the reaction Ru(CH3NC(CH3)NCH2)(Me-amd)(CO)2* → Ru(Me-amd)(CO)2* + CH3NC(CH3)NCH2* on Ru(0001) (Me-amd: N,N'-dimethylacetamidinate) was studied in harmonic transition-state theory on rev-vdW-DF2 (remark: this method missed its lab check on barriers; the barrier may be far too high, as the path may not begin at the reactant's lowest pose; no saddle, as the path falls straight to the products), where its log10(k1/s⁻¹), forward step, T = 200 °C equals 9.9, its log10(k1/s⁻¹), forward step, T = 300 °C equals 10.4, its log10(k1/s⁻¹), forward step, T = 400 °C equals 10.7 and its log10 of the reverse rate coefficient in s⁻¹ per surface site at 300 °C, for unit coverages of the reacting species equals 3.7.